Simulation summary

| Compound | Case | Method | Remark | Quadrupole coupling C_Q of ¹⁷O [MHz] |
|---|---|---|---|---|
| reduced-density amorphous InGaZnO₄ (ρ = 5.24 g cm⁻³) | O atom (bonded to 2 In, 1 Ga and 1 Zn; to 2 In and 2 Zn without the defect; 2.20 Å from the defect) at an O vacancy (charge 0; the missing O was bonded to 2 In and 1 Ga; nearest metals In at 1.7 Å, In at 1.8 Å, Ga at 2.2 Å, Ga at 2.9 Å and In at 3.4 Å) | HSE06 on r²SCAN geometries | such values missed their lab check; a learned potential made the glass | -2.46 |
| amorphous In-Ga-Zn-O (In:Ga:Zn = 5:1:3) | O atom (bonded to 1 In and 3 Zn; 3.78 Å from the defect) at interstitial H (charge -1; as H on metal; nearest metals In at 1.8 Å, In at 2.3 Å, In at 2.4 Å, Zn at 2.7 Å and In at 3.4 Å) | LAK on r²SCAN geometries | such values missed their lab check; a learned potential made the glass; usually not the lowest form at this charge; includes a lasting rearrangement of the glass | 2.36 |